Calculated properties

Calculations on Al1 Bi2 O6 Sc1 (space group No. 123) with DFT (PBEsol) yield a me* of 0.16 m₀.
With DFT (PBE), we obtain for C2 Si1 Ta1 (space group No. 160) a cell volume per atom of 12 Å3/atom.
With DFT (PBE), we obtain for K1 Sn2 (space group No. 227) (remark: doubtful) a formation energy of -0.2 eV per atom.
With PET-OMat-S (machine-learned potential), we obtain for C1 Na6 Se1 (space group No. 166) a bulk modulus B of 10 GPa.
Measurements on Ni (fcc, Fm-3m) find an ordered moment of 0.6 μB (for Ni, 0 K, neutron diffraction). Calculations on hcp nickel with DFT (PBE) yield an average DOS within approximately ±0.2 eV of the Fermi level of 2.061 states/eV per atom, a spin polarization near EF of -83.79 % and a largest atomic spin magnetic moment of 0.661 μ_B.
With HSE03, we obtain for an ultrathin sheet of zinc thioaluminate a calculated VBM–CBM gap of 0.0 eV.
Calculations on AuCu7In4 (space group P-3m1) with DFT (PBEsol) yield an average DOS within approximately ±0.4 eV of the Fermi level of 0.224 states/eV per atom.
Calculations on lead zirconate (space group No. 221) (on the lattice of PbTiO3) with DFT (r2SCAN) yield an average nearest-neighbour interatomic distance of 2.133 Å and an average distance from the Zr site to its 6 nearest neighbors of 1.970 Å.
Experiment gives unstrained BaTiO3 (tetragonal, P4mm) a band gap of 3.3 eV. With hybrid DFT (HSE06), we obtain for rhombohedral barium titanate (space group No. 160) (+1% biaxial strain in the (0001) plane) a calculated VBM–CBM gap of 4.1 eV.
With DFT (PBEsol), we obtain for silica (space group No. 70) (+3.6% uniaxial strain along [001]) a directionally averaged hole effective mass (harmonic mean) of 1.978 m₀, an energy difference ΔE with respect to the unstrained lattice of 5.164 meV/atom and a longitudinal stress in uniaxial tension (+) or compression (−) of 3.570 GPa.
Experimentally, ZnTiO3 (R-3) has a formation enthalpy of -309.1 kcal/mol (298 K). With DFT (PBEsol), we obtain for LN-type zinc metatitanate a formation energy of -2.5 eV per atom.
Calculations on Co3 Cu1 (space group No. 187) with DFT (r2SCAN) (remark: doubtful: it includes the strain energy of another functional's geometry) yield a formation energy of 0.1 eV per atom.
With rigid-ion Morse (force field), we obtain for Ca1 O2 Zn1 (space group No. 166) a lowest zone-center optical phonon frequency (negative if imaginary) of 96.68 cm^-1.
Calculations on Hg3 Se2 Te1 (space group No. 44) with DFT (PBE) yield a density ρ of 7.509 g/cm3, an average nearest-neighbour interatomic distance of 2.742 Å, a cell parameter a of 4.529 Å, a c-axis lattice parameter of 6.382 Å and an average distance from the Hg site to its 4 nearest neighbors of 2.771 Å.
Calculations on Br1 Cl2 Cu3 (space group No. 139) with DFT (PBE) yield a cell volume per atom of 18 Å3/atom.
Calculations on SrCaVO4 (space group I4mm) (-1.6% uniaxial strain along [001]) with DFT (PBEsol) yield a cell parameter a of 3.757 Å, a c-axis lattice parameter of 12.07 Å, a density ρ of 4.730 g/cm3, an average nearest-neighbour interatomic distance of 2.027 Å, a distance from strontium to the closest atom in its first coordination shell of 2.337 Å and a distance from strontium to the furthest atom in its first coordination sphere of 2.666 Å.
Calculations on C6 Nb5 (space group No. 193) with DFT (LDA) yield a density ρ of 6.997 g/cm3, an average nearest-neighbour interatomic distance of 2.184 Å, a cell parameter a of 5.441 Å, a c-axis lattice parameter of 9.936 Å and an average distance from the C site to its 5 nearest neighbors of 2.188 Å.
Calculations on C3 Ge4 Si7 (space group No. 160) with DFT (LDA) (remark: doubtful: it includes the strain energy of another functional's geometry) yield a formation energy of 0.3 eV per atom.
Calculations on half-Heusler ZrCoBi (+1.5% uniaxial strain along [110], other dimensions held) with DFT (PBEsol) (remark: without LO-TO splitting) yield a maximum zone-center phonon frequency (no LO-TO splitting) of 219 cm^-1.
With PBE+D4, we obtain for AuCu2I3 (space group P3m1) (+2.4% uniaxial strain along [11-20]) a cell volume per atom of 29 Å3/atom.
Calculations on Co1 Tl3 (space group No. 136) with DFT (PBEsol) yield a formation energy of 0.2 eV per atom.
With DFT (r2SCAN), we obtain for MgCo6Ga6 (space group P6/mmm) an average DOS within approximately ±0.4 eV of the Fermi level of 0.677 states/eV per atom, a spin polarization near EF of -51.14 % and a largest atomic spin magnetic moment of 1.496 μ_B.
With rVV10, we obtain for hexagonal GST-147 a cell volume per atom of 33 Å3/atom.
With DFT (PBE), we obtain for ScGaN2 (space group P3m1) a cell volume per atom of 13 Å3/atom.
Calculations on ZrTi3O8 (space group P-4m2) (+3% uniaxial strain along [001], other dimensions held) with DFT (PBE) yield an average nearest-neighbour interatomic distance of 1.994 Å, a distance from zirconium to the closest atom in its first coordination shell of 2.038 Å and a distance from zirconium to the furthest atom in its first coordination sphere of 2.244 Å.
With MACE-MPA-0+D3(BJ) (machine-learned potential), we obtain for Sn2GeSiO8 (space group I-4) (-0.8% biaxial strain in the (110) plane) an energy difference ΔE with respect to the unstrained lattice of 1.124 meV/atom and an avg. in-plane stress (+ = tension) of -2.242 GPa.
Calculations on Ba3 O9 Ti2 Zr1 (space group No. 25) with HSEsol yield a calculated lowest direct bandgap of 3.949 eV.
Calculations on AlB5P6 (space group Amm2) (at 6 GPa) with GFN1-xTB (tight binding) yield a cell volume per atom of 15 Å3/atom.
Calculations on ordered Ge0.375Si0.625 (space group No. 38) (-1% biaxial strain in the (100) plane) with DFT (r2SCAN) (remark: doubtful) yield a me* of 0.34 m₀.
With DFT (PBE), we obtain for Cu3 P1 Sb1 (space group No. 25) an average DOS within approximately ±0.2 eV of the Fermi level of 0.382 states/eV per atom.
With DFT (r2SCAN), we obtain for Hf1 N2 Nb1 (space group No. 8) (-1% biaxial strain in the (001) plane) a cell volume per atom of 11 Å3/atom.
Calculations on Ni1 Rh1 Ru2 (space group No. 156) with PET-OMat-S (machine-learned potential) (remark: without LO-TO splitting) yield a maximum zone-center phonon frequency (no LO-TO splitting) of 272 cm^-1.